We ran r2SCAN+D3(BJ) on Sb2AsS2 (C2/m) and found that its mean distance from As to its 3 nearest neighbours is 2.603 Å.
We ran rev-vdW-DF2 on Hf2MoPd (P4/mmm) and found that its formation energy is -0.47 eV per atom.
When GaInO₆Sc₂ (P3̄m1) (-1% uniaxial deformation along [0001]) is calculated with DFT (r2SCAN), the lowest optical phonon at the zone centre (negative if imaginary) is 80.90 cm⁻¹.
When MgS₆V₂ (C2/m) is calculated with DFT (LDA), the computed band gap is 0.61 eV.